Calculated properties

gold (Au) (space group Fm-3m, #225), Os replacing Au at the peak of the γ-surface path for a 1/6[11-2] displacement on (111)
functional: r2SCAN
magnetic moment of Os (on the site nearest the fault plane): 1.37 μB
magnetic moment of Os (far from the fault): 1.09 μB

silver (Ag) (space group Fm-3m, #225), Os replacing Ag at the peak of the γ-surface path for a 1/6[11-2] displacement on (111)
functional: r2SCAN
magnetic moment of Os (on the site nearest the fault plane): 1.02 μB
magnetic moment of Os (far from the fault): 0.85 μB